Crystal, Method, Nearest-neighbor Al distance at the lowest-energy site [Å], Elevation above the unadsorbed surface's outermost atom at the energetically lowest site [Å], Absolute Hirshfeld spin moment of the adatom at its most stable site [Bohr magnetons]
Hf monomer on Al(100), r²SCAN+rVV10, 2.70, 1.55, 0.00